Compound & Case & Method & Remark & lg K for complex formation at 25 °C \\
\hline
the aqueous equilibrium [Bi(C2H3O2)(H2O)6]²⁺ + C2H3O2⁻ ⇌ [Bi(C2H3O2)2(H2O)5]⁺ + H2O & ligand, in any protonation state: acetate & r2SCAN-D4/SMD//B3LYP-D4 with 12 explicit outer waters & the same calculation in ωB97M-V/SMD missed its lab check; the method's mean absolute error on like measurements is 2.9 log units; a structure keeps a stray imaginary mode & 4.3 \\